{"compound": "CoCu2Al4", "space_group": "C2/m", "system": "(001) plane strained biaxially by +2%", "method": "HISS", "volume [Å³ per atom]": 13.4}
{"compound": "La2Fe2CoPtB4", "space_group": "C222", "method": "AM05", "density of states within about 0.2 eV of the Fermi level [states/eV per atom]": 0.496}
{"compound": "PuRh2Si2", "space_group": "I4/mmm", "system": "+2% biaxial strain in the (100) plane", "method": "DFT-HSE06", "remark": "not the ground state", "density of states within about 0.2 eV of the Fermi level [states/eV per atom]": 0.303, "spin polarisation near the Fermi level [%]": -1.04, "largest spin moment on one atom [μB]": 4.880}
{"compound": "CdO", "space_group": "Fm-3m", "method": "r2SCAN+rVV10", "density [g/cm³]": 8.173, "mean distance to the nearest neighbour [Å]": 2.354, "lattice constant a [Å]": 4.708, "mean distance from the Cd site to its 4 nearest neighbours [Å]": 2.354, "experiment": "density 8150 kg/m³ (cubic, 298 K), a = 4.7 Å"}
{"compound": "In9SnBi2", "space_group": "P4/mmm", "method": "DFT-r2SCAN", "energy of formation [eV per atom]": 0.05}
{"compound": "Mg2Sc2O5", "space_group": "P63/mmc", "system": "-1.5% uniaxial deformation along [1-100]", "method": "DFT-r2SCAN", "computed smallest direct gap [eV]": 3.885}
{"compound": "Mn3Ga5", "space_group": "Pmmm", "method": "DFT-PBEsol", "density of states within about 0.2 eV of the Fermi level [states/eV per atom]": 0.425, "spin polarisation near the Fermi level [%]": -21.11, "largest spin moment on one atom [μB]": 2.561}
{"compound": "vacancy-ordered double perovskite Rb2MoBr6", "method": "PET-OMat-S (machine-learned potential)", "energy of formation [eV per atom]": -1.27}
{"compound": "γ-Cu9In4", "system": "at p = 5 GPa", "method": "PET-OMAD-S (machine-learned potential)", "remark": "without LO-TO splitting", "top optical phonon [cm⁻¹]": 249}
{"compound": "CuSnCl3", "space_group": "Pm", "method": "DFT-r2SCAN", "volume [Å³ per atom]": 27.4}
{"compound": "Ca4Pd2Au", "space_group": "R-3m", "method": "PET-OMAD-S (machine-learned potential)", "remark": "without LO-TO splitting", "top optical phonon [cm⁻¹]": 214}
{"compound": "TiCoGe", "space_group": "Pnma", "method": "N12", "density of states within about 0.4 eV of the Fermi level [states/eV per atom]": 0.800}